Calculated properties

Calculations on an ordered monolayer of the alcohol C10H5F17O (R-OH → RO* + H*, R = 1H,1H,2H,2H-perfluorodecyl, H* on a surface anion) on bare rutile TiO2(110) with BEEF-vdW on rev-vdW-DF2 geometries (remark: not checked against measurements; sensitive to the slab's thickness; a small difference, which magnifies errors) yield a reaction energy per added molecule (on going from 2.09 to 2.61 per nm², negative if favourable) of -1.4 eV.